Simulation summary

crystal & space group & case & theory & remark & quadrupole coupling constant eQV_zz/h of ¹³⁷Ba [MHz] & η & ∫(ρ↑ − ρ↓) dV over the atom's Voronoi cell [electrons] & net s-electron spin within the atom's projector augmented-wave sphere [electrons] & atomic p spin population ρ$_p$ (PAW sphere) [electrons] & N$_d$↑ − N$_d$↓ in the atom's PAW sphere [electrons] \\
\hline
monoclinic HfO$_2$ & P2$_1$/c & nearest-neighbor Ba$_{\mathrm{Hf}}$–Ti$_{\mathrm{Hf}}$ pair, charge -1, spin 1/2, about C1 symmetry, nucleus: Ba with 8 O at 2.37 to 3.14 Å, part of the defect, 4.39 Å from the atom with the most spin & HSE & this charge is never the stable one & -115 & 0.65 & 0.012 & 0.001 & 0.008 & 0.004 \\